{"formula": "TaS", "sg": "P-6m2", "xc": "GGA-PBEsol", "magnetic moment per atom [μ_B/atom]": 0.00}
{"formula": "Ti3CO2", "sg": "Fddd", "xc": "r2SCAN meta-GGA", "magnetic moment per atom [μ_B/atom]": 0.00}
{"formula": "CaLaO2", "sg": "R-3m", "xc": "r²SCANh", "magnetic moment per atom [μ_B/atom]": 0.00}
{"formula": "barium hexafluorogermanate (BaGeF6)", "sg": "R-3m", "xc": "r2SCAN meta-GGA", "magnetic moment per atom [μ_B/atom]": 0.00}
{"formula": "Al6Co8Y9Lu", "sg": "Pm", "xc": "r2SCAN meta-GGA", "magnetic moment per atom [μ_B/atom]": 0.00}
{"formula": "Zn3HgO4", "sg": "Pmn21", "xc": "HSE06 hybrid DFT", "magnetic moment per atom [μ_B/atom]": 0.00}
{"formula": "ZrLaAs", "sg": "P4/nmm", "xc": "r2SCAN meta-GGA", "remark": "the magnetic order is undecided", "magnetic moment per atom [μ_B/atom]": 0.00}
{"formula": "SnK2CsBS5", "sg": "C2/c", "xc": "r²SCAN+rVV10", "magnetic moment per atom [μ_B/atom]": 0.00}
{"formula": "BaTe3O9", "sg": "Pnma", "xc": "HSE06 hybrid DFT", "magnetic moment per atom [μ_B/atom]": 0.00}
{"formula": "HfBaP2", "sg": "R-3m", "xc": "r2SCAN meta-GGA", "magnetic moment per atom [μ_B/atom]": 0.00}
{"formula": "ThSn2GeO8", "sg": "I-42m", "xc": "r2SCAN meta-GGA", "magnetic moment per atom [μ_B/atom]": 0.00}
{"formula": "MoAs2", "sg": "C2/m", "xc": "r2SCAN meta-GGA", "magnetic moment per atom [μ_B/atom]": 0.00}
{"formula": "AlNi2Se4", "sg": "P-3m1", "xc": "r²SCAN+rVV10", "remark": "the magnetic order is undecided", "magnetic moment per atom [μ_B/atom]": 0.12}
{"formula": "RuNiSbTe3", "sg": "P21", "xc": "r2SCAN meta-GGA", "magnetic moment per atom [μ_B/atom]": 0.00}
{"formula": "HfS", "sg": "P63/mmc", "xc": "r2SCAN meta-GGA", "magnetic moment per atom [μ_B/atom]": 0.00}
{"formula": "Al4GaPd4", "sg": "R-3m", "xc": "GGA-PBEsol", "magnetic moment per atom [μ_B/atom]": 0.00}
{"formula": "LaIr2Si", "sg": "I41/amd", "xc": "r2SCAN meta-GGA", "magnetic moment per atom [μ_B/atom]": 0.00}
{"formula": "Sc2Mn2O7", "sg": "Fd-3m", "xc": "r2SCAN meta-GGA", "magnetic moment per atom [μ_B/atom]": 0.55}
{"formula": "PtHo3", "sg": "Pnma", "xc": "r2SCAN meta-GGA", "remark": "4f moments left out; the magnetic order is undecided", "magnetic moment per atom [μ_B/atom]": 0.11}
{"formula": "Ta3GaAg3KO12", "sg": "P21/m", "xc": "r2SCAN meta-GGA", "magnetic moment per atom [μ_B/atom]": 0.10}
{"formula": "SrMg2N2", "sg": "P-3m1", "xc": "HSE06 hybrid DFT", "magnetic moment per atom [μ_B/atom]": 0.00}
{"formula": "Hf2PtSr3O9", "sg": "P21/c", "xc": "HSE06 hybrid DFT", "magnetic moment per atom [μ_B/atom]": 0.00}
{"formula": "Sr6Mo5O24As", "sg": "P-1", "xc": "r2SCAN meta-GGA", "remark": "the magnetic order is undecided", "magnetic moment per atom [μ_B/atom]": 0.03}
{"formula": "NiMn3Ge3", "sg": "Pnma", "xc": "r2SCAN meta-GGA", "magnetic moment per atom [μ_B/atom]": 1.48}
{"formula": "Ir3Ru2Ba6CsO18", "sg": "C2/m", "xc": "r²SCAN+rVV10", "magnetic moment per atom [μ_B/atom]": 0.07}
{"formula": "Nb2Ti3La2Ba4O18", "sg": "R-3m", "xc": "HSE06 hybrid DFT", "magnetic moment per atom [μ_B/atom]": 0.00}
{"formula": "pure-silica zeolite RHO (SiO2)", "xc": "BEEF-vdW", "magnetic moment per atom [μ_B/atom]": 0.00}
{"formula": "FeGe3", "sg": "P-1", "xc": "r2SCAN meta-GGA", "magnetic moment per atom [μ_B/atom]": 0.00}
{"formula": "Pd2Ag2O7", "sg": "Fd-3m", "xc": "r2SCAN meta-GGA", "magnetic moment per atom [μ_B/atom]": 0.11}
{"formula": "SnCdAsP", "sg": "I212121", "xc": "r²SCAN+rVV10", "magnetic moment per atom [μ_B/atom]": 0.00}
{"formula": "Dy5Mo(BO3)6", "sg": "P-3", "xc": "r2SCAN meta-GGA", "remark": "4f moments left out", "magnetic moment per atom [μ_B/atom]": 0.00}
{"formula": "WNb15C16", "sg": "Im-3m", "xc": "r2SCAN meta-GGA", "magnetic moment per atom [μ_B/atom]": 0.00}